Simulation summary

Compound; Symmetry; Method; Result
Na14Al4O13; P21/c; r²SCAN; electron band mass 0.45 m_e
strontium cerium neptunium sulfide (Sr2CeNpS6); P21/c; r²SCAN+rVV10; V/N 26 Å3/atom
BiCu7O12; Im-3; r²SCAN; "bismuth electric field gradient (Vzz) 0.00 ×10²¹ V/m²; oxygen electric field gradient (Vzz) -13.0 ×10²¹ V/m²; quadrupole asymmetry parameter for oxygen 0.12; magnitude of CQ(O) 8.06 MHz; highest nuclear quadrupole resonance frequency of oxygen 2.41 MHz"
Mo3Cr3Ga2 intermetallic; Pmm2; r²SCAN; "per-atom electron population of the occupied Mo(4d) states 5.3; occupied Mo 4d band centre relative to EF -2.60 eV; per-atom electron population of the occupied Cr(3d) states 5.0; occupied Cr 3d band centre relative to EF -2.13 eV; per-atom electron population of the occupied Ga(4s) states 1.1; occupied Ga 4s band centre relative to EF -7.64 eV"
LiNiZnGa intermetallic; F-43m; r²SCAN; "absorptive part of the interband relative permittivity at 3 eV 16; absorptive part of the interband relative permittivity at 5 eV 6.7"
platinum oxide (Pt2O3); Cmmm; r²SCAN; "absorption cross section per unit volume of a small sphere in water from 400 to 700 nm 17 μm²/μm³; absorption cross section per unit volume of a small sphere in water from 700 to 1350 nm 6.1 μm²/μm³"
ordered Ba0.25Sr0.75CoO3; P1; r²SCAN+U; compression modulus 88 GPa
mercury aluminum selenide (HgAlSe2); I4/mcm; HSE; bandgap calculated with spin–orbit coupling (SOC) 0.00 eV
Ta3Ru4 intermetallic; Pnma; r²SCAN; "per-atom electron population of the occupied Ta(5d) states 3.7; occupied Ta 5d band centre relative to EF -3.70 eV; per-atom electron population of the occupied Ru(4d) states 7.3; occupied Ru 4d band centre relative to EF -3.39 eV"
C15H12AgF3N4O3S; P-1; r²SCAN+rVV10; mean Bader basin volume V_Bader of F 15.0 Å^3
Sn3AsTe2; I4/mmm; r²SCAN+rVV10; "wavelength at the reflectance minimum 490 nm; reflectance at the dip 69 %"
NbPd4Cu2 intermetallic; P1; r²SCAN; worst-axis ρ0λ 43.1 ×10⁻¹⁶ Ω m²
La2Ni3AuAs4; P-4m2; r²SCAN; "real dielectric function ε1(633 nm) 2.4; ε2 at 633 nm 16"
Ba2Mg4InSn3 intermetallic; P-4m2; r²SCAN; mean imaginary part of the interband dielectric function from 800 to 2500 nm 12
Mg(HF2)2; Fddd; r²SCAN; "average Bader charge of Mg 1.82 e; average Bader charge of H 0.74 e; average Bader charge of F -0.83 e"
SnZr4C2P; P-6m2; r²SCAN; "absorption cross section per unit volume of a small sphere in water from 400 to 700 nm 16 μm²/μm³; absorption cross section per unit volume of a small sphere in water from 700 to 1350 nm 3.9 μm²/μm³"
Nb2Te4O13; P-1; r²SCAN; "per-atom electron population of the occupied O(2p) states 4.9; occupied O 2p band center relative to the valence band maximum -2.80 eV"
Sr2Cu6Al3 intermetallic; R-3c; r²SCAN; "average Bader charge of Sr 1.34 e; average Bader charge of Cu -1.01 e; average Bader charge of Al 1.12 e"
Sc3Pd4Ge2Si2; Immm; r²SCAN; "stiffness matrix element C44 68.0 GPa; stiffness matrix element C55 63.0 GPa; stiffness matrix element C66 79.9 GPa"
Tl2AuSn3S8; R3m; r²SCAN+rVV10; net spin moment with SOC 0.40 μB per formula unit
C11H12N2S; P-1; r²SCAN; r2SCAN band gap without spin-orbit coupling 3.62 eV
SrNiZn; C2/m; r²SCAN; "width of the hyperbolic frequency range 0.00 eV; mean imaginary part of the interband dielectric function from 800 to 2500 nm 28"
ordered Cs0.5Li0.5Br; P4/nmm; r²SCAN+rVV10; "magnitude of CQ(Li) 0.012 MHz; highest nuclear quadrupole resonance frequency of lithium 0.006 MHz"
Ti2CrCoRh2Al2; P-4m2; r²SCAN + SOC; "mL(Co) with spins along the c direction 0.037 μ_B; orbital moment of Co for a-axis magnetisation 0.037 μ_B"